DFT (r2SCAN) predicts that actinium cadmium oxide (Ac2CdO4) (space group I4/mmm) has a calculated Kane energy parameter of the lowest vertical band-to-band transition of 0.00 eV.
r²SCAN+D4 gives Nb2O2Br3Cl (space group P1) a calculated Kane energy parameter of the lowest vertical band-to-band transition of 0.00 eV.
DFT (r2SCAN) predicts that CsAg2HS2 (space group P3m1) has a calculated Kane energy parameter of the lowest vertical band-to-band transition of 1.90 eV and a calculated energy of the absorption threshold above the fundamental gap of 0.07 eV.
r²SCAN+rVV10 gives CuInBr4 (space group P-42c) a calculated Kane energy parameter of the lowest vertical band-to-band transition of 0.48 eV.
DFT (r2SCAN) predicts that Na2LiAuSe2 (space group Ibam) has a calculated Kane energy parameter of the lowest vertical band-to-band transition of 0.52 eV.
DFT (r2SCAN) predicts that copper aluminum telluride (CuAlTe2) (space group I-42d) (gap: HSE06, wavelength: 800, thickness: 500) has a calculated Kane energy parameter of the lowest vertical band-to-band transition of 3.05 eV.
DFT (r2SCAN) predicts that potassium palladium selenide (KPd2Se3) (space group P-3m1) has a calculated Kane energy parameter of the lowest vertical band-to-band transition of 0.38 eV.
r²SCAN+rVV10 gives mercury cadmium bromide (HgCd2Br6) (space group P-31m) a calculated Kane energy parameter of the lowest vertical band-to-band transition of 0.00 eV.
r²SCAN+rVV10 gives platinum scandium chloride (PtSc6Cl10) (space group P-1) (gap: G0W0, wavelength: 589, thickness: 30) a calculated Kane energy parameter of the lowest vertical band-to-band transition of 0.29 eV.
r²SCAN+rVV10 gives rubidium tin arsenide (Rb2SnAs2) (space group Ibam) a calculated Kane energy parameter of the lowest vertical band-to-band transition of 0.00 eV and a calculated energy of the absorption threshold above the fundamental gap of 0.37 eV.
DFT (r2SCAN) predicts that Ba3(BO3)P (space group P63/mmc) has a calculated Kane energy parameter of the lowest vertical band-to-band transition of 0.09 eV.
DFT (r2SCAN) predicts that herzenbergite (SnS) has a calculated Kane energy parameter of the lowest vertical band-to-band transition of 2.69 eV and a calculated energy of the absorption threshold above the fundamental gap of 0.29 eV.
r²SCAN+rVV10 predicts that AgGaTeSe (space group I212121) has a calculated Kane energy parameter of the lowest vertical band-to-band transition of 2.95 eV.
r²SCAN+rVV10 gives rubidium nickel chloride (Rb2NiCl6) (space group Fm-3m) a calculated Kane energy parameter of the lowest vertical band-to-band transition of 0.00 eV and a calculated energy of the absorption threshold above the fundamental gap of 0.65 eV.
r²SCAN+rVV10 predicts that tin niobium chloride (SnNbCl7) (space group Cm) has a calculated Kane energy parameter of the lowest vertical band-to-band transition of 1.24 eV.
r²SCAN+rVV10 predicts that rubidium barium bismuth oxide (RbBa4Bi3O) (space group I4/mcm) has a calculated Kane energy parameter of the lowest vertical band-to-band transition of 0.02 eV and a calculated energy of the absorption threshold above the fundamental gap of 0.45 eV.